Computed values

compound & space group & system & theory & remark & lowest ω$_{opt}$(Γ) (< 0 if imaginary) [cm⁻¹] \\
\hline
Li$_{2}$SnGeS$_{4}$ & No. 8 & - & PET-OMat-S (machine-learned potential) & - & 64.30 \\
CaMgMn$_{4}$O$_{10}$ & No. 38 & - & MACE-MPA-0 (machine-learned potential) & not the ground state & 55.99 \\
Pb3Sn2CdS6 & C2/m & - & PBEsol & - & 36.20 \\
K$_{2}$CuCoH$_{6}$ & No. 164 & - & PBEsol & - & 78.91 \\
PuRu & No. 221 & [110] axis strained uniaxially by +2.4% & PET-OMat-S (machine-learned potential) & - & 112.3 \\
NiCu4Ag4 & I4/mmm & - & PBEsol & - & 89.12 \\
In$_{2}$ScPd$_{3}$ & No. 123 & - & r²SCAN & - & 68.02 \\
V$_{4}$W & No. 87 & - & PET-OMat-S (machine-learned potential) & - & 157.0 \\